Calculated properties

OFR2 predicts that TaW4 (R-3m) (+2% biaxial strain in the (11-20) plane) has a theoretical band gap of 0.00 eV.
HSE gives Nb2 Se7 Sr2 (No. 36) a theoretical band gap of 0.33 eV.
r2SCAN+rVV10 gives Rh1 Sr1 Zn1 (No. 129) a theoretical band gap of 0.00 eV.
r2SCAN+D3(BJ) gives S3 Se2 Te1 Zr3 (No. 156) (-2.4% biaxial strain in the (0001) plane, other dimensions held) a theoretical band gap of 0.00 eV.
HSEsol gives K2ThBr6 (P-31m) (+2% uniaxial strain along [11-20], other dimensions held) a theoretical band gap of 5.52 eV.
HSEsol predicts that O2 Sr1 V1 (No. 166) (on the lattice of CaVO2) (remark: doubtful) has a theoretical band gap of 0.78 eV.
AM05 gives Mg3 O4 Zn1 (No. 65) (at 8 GPa) a theoretical band gap of 3.61 eV.
GGA-PBEsol predicts that Cu1 Ir1 La1 (No. 74) has a theoretical band gap of 0.00 eV.
r²SCAN predicts that Ga1 Nb1 O4 (No. 216) (+1.5% uniaxial strain along [110], other dimensions held) has a theoretical band gap of 5.57 eV.
HSE predicts that Ge2 S1 Se3 Sn2 (No. 160) (-0.75% uniaxial strain along [11-20]) has a theoretical band gap of 0.33 eV.
HSE03 gives Ga1 Ni1 Ta1 (No. 189) a theoretical band gap of 0.00 eV.
r²SCAN predicts that B2 In1 N3 (No. 156) has a theoretical band gap of 0.19 eV.